First-principles data

1. (101)-oriented alpha-cristobalite SiO$_{2}$ with 4.9 Q3 Si-OH surface sites per nm², gain peak (mostly the C-H stretch of CH2 bonded to C and N) in the infrared difference spectrum (after less before, reacting groups only, field normal to the surface, 20 cm-1 line width) of the step O-H* + SiMe3(NEt2) → O-SiMe2(NEt2)* + CH4, supercell cross-section 1.6 nm²: r2SCAN+rVV10 (remark: not checked against measurements; the product may have lower forms) integrated absorption intensity A gained per cell, as for one IR line of equal height 7.5 km/mol
2. Si$_{0.5}$Ge$_{0.5}$(100) with OH on the Si atom and H on the Ge atom of every dimer, alternating sides along the row, gain peak (mostly the Ge-H stretch of GeH bonded to Ge and two Si) in the infrared difference spectrum (after less before, reacting groups only, field normal to the surface, 20 cm-1 line width) of the step O-H* + MoO2Cl2 → O-MoO2Cl* + HCl, supercell cross-section 1.2 nm²: r2SCAN+rVV10 (remark: not checked against measurements; one random arrangement of the alloy; the product may have lower forms) integrated absorption intensity A gained per cell, as for one IR line of equal height 25 km/mol